Relaxed structures from a DFT study of these cases:
- C on O's site with added H near the interface of amorphous Al2O3 on amorphous InGaZnO4
- C on O's site near the interface of amorphous Al2O3 on amorphous InGaZnO4

They can include metastable forms and reference structures, such as a clean host or a free molecule. Learned potentials proposed many of the starting structures, and made any amorphous part.

A periodic cell (Al52Ga20In20O158Zn20), relaxed in r2SCAN:
270
Lattice="11 0 0 0 11 0 0 0 25.6374" pbc="T T T"
Ga 8.345 4.093 0.151
O 7.572 9.417 0.259
In 2.295 3.873 0.476
O 5.561 6.959 0.482
Zn 3.447 0.296 0.677
O 0.059 10.779 0.945
O 1.383 7.807 0.979
In 9.413 9.473 1.017
O 5.759 3.162 1.066
Ga 5.648 5.099 1.05
O 8.832 5.62 1.136
In 3.474 7.324 1.098
Zn 7.813 1.266 1.315
O 8.962 2.807 1.293
O 3.747 5.091 1.45
In 10.806 6.389 1.432
O 3.421 9.68 1.7
O 3.215 2.005 1.816
Zn 1.443 9.55 1.813
O 0.799 4.588 2.072
O 6.298 0.688 2.325
Ga 5.061 1.998 2.268
O 9.567 7.95 2.434
Zn 10.227 3.335 2.562
O 8.876 10.946 2.626
O 0.509 1.8 2.705
Zn 7.891 6.831 2.683
O 6.38 5.262 2.805
O 3.828 7.269 3.103
Ga 10.566 0.332 3.27
Ga 2.174 2.019 3.406
Zn 3.933 4.654 3.364
In 4.647 9.179 3.419
O 6.514 8.113 3.474
O 0.741 6.85 3.578
O 0.549 9.727 3.556
O 4.962 2.786 3.936
Ga 0.935 5.029 4.001
O 8.127 2.387 4.08
Zn 6.718 3.719 4.084
Ga 10.358 7.994 4.145
In 7.351 0.231 4.192
O 2.323 3.72 4.151
O 10.394 4.157 4.39
O 2.829 0.821 4.612
In 5.871 6.527 4.647
Zn 2.575 7.037 4.628
O 5.331 10.656 4.598
O 8.79 6.862 4.718
O 10.467 0.836 5.045
Zn 1.852 10.134 5.02
O 4.059 5.568 5.082
Ga 4.723 1.297 5.236
O 3.215 8.753 5.257
O 8.627 2.763 5.418
O 6.896 4.911 5.633
Zn 10.701 2.627 5.746
In 9.028 5.023 5.828
O 1.438 5.713 5.82
O 8.007 9.915 5.787
O 10.57 8.566 5.905
O 6.518 1.346 5.979
In 2.919 4.213 6.284
In 9.928 10.541 6.529
O 3.953 2.278 6.593
In 8.132 7.95 6.612
O 5.961 7.306 6.681
O 1.182 10.705 6.848
O 1.336 2.868 6.91
Zn 0.382 6.96 6.89
Zn 2.364 1.205 7.058
In 4.138 8.361 7.127
O 9.814 3.615 7.347
In 7.772 2.589 7.411
In 6.645 10.786 7.429
O 9.519 6.472 7.454
O 4.557 10.395 7.49
Zn 6.05 5.409 7.639
O 1.967 7.845 7.797
O 8.71 0.68 7.875
O 4.261 4.422 7.929
Ga 1.16 9.471 8.175
Ga 4.497 2.549 8.439
O 7.465 4.352 8.417
O 7.44 9.075 8.439
O 6.14 1.708 8.576
In 0.412 3.448 8.727
O 10.361 9.408 8.671
O 3.182 1.262 8.968
Zn 8.945 5.359 9.053
O 4.313 8.506 9.332
Ga 4.02 10.452 9.324
O 5.577 6.046 9.515
O 2.072 4.443 9.622
Ga 3.99 5.065 9.735
O 2.12 9.981 9.669
In 9.326 0.138 9.815
Zn 2.383 7.829 9.793
In 6.386 7.909 9.796
O 10.863 1.655 9.867
Zn 1.578 0.829 10.07
Ga 10.053 8.127 10.057
O 8.535 7.034 10.213
O 4.582 3.295 10.311
O 10.341 4.465 10.334
Zn 6.215 1.575 10.546
O 0.595 7.24 10.471
O 5.361 10.804 10.543
O 8.088 1.475 10.838
O 3.215 6.43 10.913
In 1.218 5.368 11.326
O 9.787 9.578 11.266
In 9.429 2.893 11.429
Ga 3.522 2.692 11.699
O 2.208 1.412 11.784
Zn 8.355 6.322 11.995
Ga 4.166 7.623 11.958
O 5.993 7.834 11.994
O 3.441 9.351 12.131
O 8.421 4.508 12.435
Zn 4.955 10.647 12.411
O 4.938 1.7 12.515
O 2.772 4.163 12.475
O 10.221 1.546 12.919
Ga 9.835 9.062 13.008
Ga 1.039 1.309 13.169
O 8.418 7.838 13.235
O 0.38 5.434 13.446
O 0.57 8.234 13.389
Ga 2.175 9.216 13.409
Zn 3.932 5.075 13.625
O 3.615 7.013 13.575
Ga 6.666 8.335 13.69
Ga 5.805 2.418 13.928
O 6.175 10.135 13.947
O 7.623 2.341 14.003
O 5.736 4.279 14.044
Al 8.006 4.095 14.072
O 1.456 10.784 14.078
O 1.203 2.648 14.373
Al 0.195 4.047 14.481
Al 0.591 6.849 14.505
O 9.583 10.031 14.535
In 9.255 1.16 14.818
O 9.547 3.703 14.954
O 7.65 5.538 15.046
O 3.018 9.091 15.099
O 5.833 7.499 15.206
Al 3.668 7.417 15.384
O 5.281 1.463 15.454
Al 5.904 5.47 15.612
O 1.948 6.612 15.558
O 10.214 7.159 15.552
Al 6.165 10.901 15.574
O 4.147 5.666 15.657
Al 1.962 10.353 15.823
Al 9.868 8.937 15.922
O 3.108 3.382 16.002
O 7.794 0.282 16.184
Al 1.469 2.471 16.198
O 0.727 4.27 16.211
Al 8.663 6.464 16.193
Al 2.524 5.045 16.262
O 2.294 0.952 16.389
O 8.259 8.259 16.375
O 10.614 1.847 16.489
O 0.442 9.593 16.465
Al 4.596 2.69 16.591
O 5.527 9.695 16.696
Al 9.801 3.459 16.823
O 5.833 3.979 16.766
Al 6.543 8.158 16.865
O 8.125 2.715 17.275
O 9.01 5.059 17.256
O 6.82 6.301 17.327
O 3.954 7.646 17.331
Al 7.336 4.267 17.638
O 2.713 10.062 17.681
Al 7.886 1.047 17.796
Al 4.247 9.296 17.865
O 2.512 5.232 18.007
O 4.264 1.842 18.061
O 1.548 2.536 18.149
Al 0.974 9.481 18.191
Al 2.615 0.964 18.263
Al 2.855 6.874 18.509
O 10.316 3.422 18.624
O 1.4 7.827 18.614
O 6.479 0.441 18.674
O 6.746 8.452 18.652
O 10.249 9.021 18.732
O 9.339 0.727 18.769
Al 10.901 1.72 18.761
Al 1.165 4.255 18.751
O 0.905 0.162 18.881
O 0.098 5.639 19.08
Al 7.221 6.782 19.11
Al 10.703 7.358 19.348
O 7.536 4.547 19.362
Al 9.426 4.952 19.361
O 8.939 6.754 19.375
Al 5.09 1.347 19.558
O 4.586 9.4 19.593
Al 9.499 10.247 19.737
Al 6.37 9.852 19.815
O 3.312 0.745 20.012
O 3.58 6.68 20.104
O 6.041 6.239 20.298
O 5.964 2.695 20.444
O 1.921 4.145 20.398
O 7.994 10.093 20.534
O 0.449 1.855 20.56
Al 6.183 4.491 20.741
Al 1.024 0.14 20.789
O 2.005 9.626 20.798
O 5.622 0.249 20.965
Al 3.741 10.212 21.039
O 9.689 4.668 21.134
Al 2.973 5.371 21.102
O 0.103 7.431 21.057
Al 5.013 7.411 21.172
O 10.455 10.37 21.163
O 6.28 8.655 21.456
Al 1.305 2.963 21.571
O 4.393 4.455 21.635
Al 6.51 1.595 21.802
Al 1.681 8.106 21.773
Al 0.074 5.769 21.867
O 3.667 8.4 22.019
O 1.905 6.281 22.156
Al 7.639 9.503 22.152
O 8.21 2.117 22.274
O 7.161 4.703 22.273
Al 8.732 3.862 22.393
O 2.69 2.358 22.522
O 1.097 0.296 22.606
O 0.566 4.077 22.673
O 3.912 10.84 22.846
Al 4.107 3.301 22.942
O 5.191 6.603 22.947
Al 10.71 10.095 22.925
O 9.116 9.043 23.003
O 5.562 2.312 23.125
O 7.05 10.961 23.134
O 10.174 6.148 23.336
O 0.879 8.686 23.347
Al 2.538 0.791 23.376
Al 6.593 5.752 23.592
Al 4.199 7.895 23.625
Al 8.365 1.142 23.803
Al 9.295 7.518 23.915
Al 5.36 10.754 23.91
O 9.251 3.866 24.125
O 9.984 0.458 24.157
O 7.569 7.132 24.166
Al 10.974 4.386 24.285
O 5.346 9.037 24.36
O 3.979 3.533 24.68
O 2.933 7.491 24.689
Al 1.101 7.519 24.797
O 2.04 0.671 25.031
Al 5.659 2.526 25
O 6.635 4.639 25.005
O 7.423 1.875 25.058
O 4.96 0.833 25.223
O 0.936 5.613 25.173
O 0.565 2.888 25.253
O 10.269 7.92 25.317
Al 6.59 8.158 25.324
Al 0.332 1.077 25.353

A periodic cell (Al52Ga20In20O158Zn20), relaxed in r2SCAN:
270
Lattice="11 0 0 0 11 0 0 0 25.6374" pbc="T T T"
Ga 8.271 3.951 0.242
O 5.483 6.999 0.347
O 7.539 9.503 0.269
In 2.281 3.825 0.468
Zn 3.453 0.275 0.606
Zn 6.997 0.348 0.756
O 0.103 10.71 0.763
O 9.028 5.535 0.932
Ga 5.554 5.131 0.952
O 1.385 7.81 0.996
In 9.498 9.38 0.977
O 5.666 3.128 1.069
In 3.491 7.413 1.146
In 10.943 6.299 1.436
O 3.702 5.102 1.473
O 3.117 2.019 1.735
O 3.367 9.703 1.693
Zn 1.409 9.611 1.774
O 8.417 3.065 1.859
O 0.75 4.446 2.138
Ga 4.983 1.919 2.223
O 5.843 0.304 2.291
O 9.616 7.821 2.368
Zn 10.184 3.253 2.491
O 6.526 5.441 2.502
O 8.863 10.703 2.543
Zn 8.21 6.446 2.624
O 0.353 1.674 2.7
O 3.999 7.347 3.125
Ga 2.057 1.912 3.315
Zn 3.87 4.434 3.349
Ga 10.396 0.262 3.387
Zn 7.23 3.551 3.455
O 0.47 9.692 3.482
O 0.774 6.719 3.575
O 6.41 8.515 3.63
In 4.454 9.424 3.572
O 5.003 2.766 3.839
In 7.275 10.459 3.921
O 7.721 1.658 4.131
Ga 0.82 4.891 4.11
Ga 10.413 7.943 4.117
O 2.235 3.558 4.182
O 2.905 0.652 4.346
In 5.879 6.487 4.346
O 10.257 3.961 4.508
Zn 2.63 6.957 4.541
O 8.862 6.857 4.659
O 7.087 4.737 4.969
O 4.063 5.476 4.966
O 5.453 10.763 5.026
Ga 4.619 1.373 5.071
Zn 1.654 10.069 5.061
O 10.54 0.732 5.16
O 3.123 8.767 5.202
O 8.111 1.87 5.476
Zn 10.797 2.507 5.805
O 1.442 5.624 5.825
O 10.809 8.603 5.826
O 8.1 9.882 5.831
In 8.878 4.897 5.975
O 6.946 1.812 6.331
In 2.966 4.171 6.266
O 5.98 7.101 6.447
In 8.07 7.856 6.519
O 4.016 2.18 6.575
In 9.963 10.459 6.721
Zn 0.454 6.98 6.843
O 1.28 10.7 6.908
O 1.425 2.845 6.95
In 4.191 8.265 6.993
Zn 2.427 1.173 7.221
O 9.799 3.32 7.281
O 9.599 6.476 7.338
In 6.702 10.786 7.373
Zn 5.932 5.456 7.621
O 4.694 10.158 7.715
O 2.108 7.784 7.818
O 4.26 4.36 7.946
O 7.637 4.635 7.925
O 8.707 0.497 8.117
In 8.016 2.584 8.204
Ga 1.308 9.427 8.2
O 7.34 8.896 8.27
Ga 4.532 2.527 8.493
O 10.509 9.3 8.619
O 6.145 1.69 8.666
In 0.449 3.432 8.728
O 3.331 1.18 9.019
Zn 8.965 5.587 9.028
O 0.112 1.491 9.535
O 5.615 5.986 9.496
Ga 4.194 10.339 9.52
O 2.1 4.373 9.698
O 2.259 9.892 9.704
Ga 3.996 5.043 9.792
Zn 2.417 7.73 9.814
In 6.497 7.844 9.832
O 4.447 8.457 9.899
O 10.297 4.604 10.038
In 9.471 0.353 10.091
Zn 1.738 0.742 10.109
Ga 10.129 8.184 10.093
O 8.578 7.128 10.244
O 4.595 3.297 10.366
O 8.231 2.074 10.46
O 0.631 7.241 10.517
Zn 6.283 1.669 10.681
O 5.564 10.857 10.67
O 3.242 6.366 10.975
O 9.752 9.625 11.22
In 1.22 5.343 11.367
In 9.662 3.287 11.664
O 2.188 1.437 11.815
Ga 3.499 2.72 11.766
Ga 4.26 7.776 11.815
Zn 8.286 6.616 12.138
O 6.129 7.751 12.073
O 3.515 9.488 12.195
O 8.265 4.784 12.43
O 4.972 1.764 12.531
Zn 4.984 10.733 12.509
O 2.793 4.173 12.589
O 10.181 0.602 12.907
Ga 0.935 1.192 13.129
Ga 9.931 9.533 13.1
O 8.508 8.148 13.284
O 0.387 5.545 13.426
O 0.58 8.402 13.42
Zn 4.004 5.234 13.543
O 3.685 7.168 13.503
Ga 2.277 9.22 13.468
Ga 6.723 8.424 13.744
O 7.649 2.375 13.914
Ga 5.824 2.456 13.969
Al 7.898 4.198 14.029
O 6.186 10.203 14.008
O 5.81 4.32 14.054
O 1.623 10.822 14.121
O 0.961 2.54 14.336
Al 0.091 4.054 14.316
Al 0.581 6.961 14.473
In 9.229 1.156 14.848
O 9.534 10.052 14.83
O 9.46 3.771 14.947
O 7.634 5.625 15.084
O 5.845 7.56 15.246
O 3.12 9.145 15.167
Al 3.708 7.464 15.355
O 5.237 1.512 15.467
O 1.968 6.69 15.493
O 4.136 5.702 15.592
O 10.256 7.183 15.603
Al 6.122 10.951 15.628
Al 5.894 5.538 15.65
Al 2.02 10.389 15.843
O 3.051 3.412 15.921
Al 1.407 2.507 16.14
O 0.692 4.298 16.084
Al 9.915 8.923 16.095
O 7.719 0.398 16.218
Al 2.465 5.086 16.171
Al 8.715 6.492 16.179
O 2.257 1.004 16.419
O 10.561 1.894 16.545
O 8.283 8.225 16.496
O 0.543 9.57 16.493
Al 4.535 2.756 16.579
Al 9.76 3.53 16.794
O 5.787 4.023 16.767
O 5.541 9.726 16.753
Al 6.55 8.174 16.905
O 8.085 2.8 17.313
O 8.984 5.124 17.289
O 6.726 6.306 17.393
O 3.955 7.658 17.351
Al 7.284 4.349 17.651
O 2.753 10.129 17.73
Al 7.842 1.133 17.817
O 2.469 5.258 17.938
Al 4.251 9.3 17.889
O 4.235 1.932 18.073
O 1.523 2.591 18.138
Al 1.027 9.515 18.209
Al 2.599 1.03 18.256
Al 2.841 6.877 18.491
O 10.302 3.481 18.607
O 6.444 0.495 18.698
Al 10.868 1.763 18.684
Al 1.137 4.296 18.729
O 1.413 7.865 18.669
O 6.73 8.484 18.695
O 10.242 9.048 18.675
O 9.304 0.767 18.764
O 0.881 0.201 18.873
O 0.083 5.692 19.051
Al 7.209 6.811 19.134
Al 9.414 4.998 19.341
O 7.514 4.61 19.385
O 8.926 6.801 19.42
Al 10.691 7.395 19.356
Al 5.065 1.405 19.557
O 4.578 9.399 19.637
Al 9.481 10.272 19.692
Al 6.355 9.901 19.826
O 3.311 0.781 20.007
O 3.555 6.695 20.102
O 6.028 6.296 20.336
O 5.946 2.756 20.447
O 1.871 4.206 20.402
O 0.409 1.888 20.537
O 7.988 10.12 20.521
Al 6.181 4.551 20.749
Al 0.97 0.176 20.762
O 1.972 9.663 20.79
O 5.626 0.305 20.984
Al 3.694 10.244 21.009
O 9.697 4.688 21.117
Al 2.957 5.401 21.113
O 0.086 7.439 21.076
O 10.427 10.363 21.136
Al 4.988 7.48 21.155
Al 1.252 3 21.547
O 6.255 8.718 21.504
O 4.381 4.489 21.643
Al 6.523 1.657 21.767
Al 1.673 8.122 21.765
Al 0.066 5.766 21.871
O 3.628 8.419 22.029
Al 7.651 9.542 22.14
O 1.883 6.288 22.186
O 8.2 2.182 22.252
O 7.165 4.75 22.291
Al 8.744 3.922 22.404
O 2.667 2.397 22.469
O 1.054 0.322 22.586
O 0.514 4.057 22.71
O 3.874 10.881 22.802
Al 4.093 3.311 22.914
Al 10.686 10.091 22.896
O 5.182 6.637 22.956
O 9.103 9.024 22.997
O 7.092 0.011 23.137
O 5.557 2.312 23.125
Al 2.506 0.835 23.302
O 10.1 6.062 23.342
O 0.872 8.703 23.334
Al 6.568 5.777 23.611
Al 4.191 7.921 23.632
Al 8.398 1.243 23.78
Al 5.356 10.804 23.772
Al 9.288 7.487 23.895
O 9.971 0.481 24.095
O 9.194 3.76 24.177
O 7.562 7.149 24.215
Al 10.899 4.396 24.32
O 5.347 9.109 24.311
O 3.959 3.516 24.657
O 2.929 7.56 24.713
Al 1.118 7.557 24.802
O 2.09 0.768 24.972
Al 5.655 2.598 24.982
O 6.57 4.581 24.985
O 7.469 1.867 25.143
O 5.086 0.791 25.218
O 0.951 5.596 25.177
Al 0.345 1.054 25.266
O 0.47 2.875 25.309
O 10.287 7.916 25.259
Al 6.552 8.209 25.286
